At the DFT (r2SCAN) level, Co4Pd [No. 71] (remark: without LO-TO splitting) shows a highest zone-center phonon frequency of 250 cm-1.

According to CHGNet 0.3.0 (machine-learned potential), CeFeGe3 [I4mm] (+2% uniaxial strain along [001]) (remark: without LO-TO splitting) has a highest zone-center phonon frequency of 234 cm-1.

According to hybrid DFT (HSE06), PbNi2Sn2O7 [No. 139] (remark: not the ground state; without LO-TO splitting) has a highest zone-center phonon frequency of 791 cm-1.

At the PET-OMat-S (machine-learned potential) level, Ti5In3 [No. 65] (remark: without LO-TO splitting) shows a highest zone-center phonon frequency of 242 cm-1.